Calculated properties

compound & system & theory & Wiberg bond index of the P–O bond to the leaving group & central P atomic charge (IAO) [e] & IAO charge q(O) of the leaving atom [e] & P-O WBO (bond being formed) \\
\hline
first transition state in the aqueous cleavage of the P-O bond of PO(OH)2-OPO(OH)2 (a cluster model of phosphosilicate glass) by H3PO4 & 3 further explicit waters, etchant at 1 mol/L, associative path; at this point: P-O forms and H transfer & ωB97M-V/SMD//B3LYP-D4 & 0.76 & 2.26 & -0.93 & 0.34 \\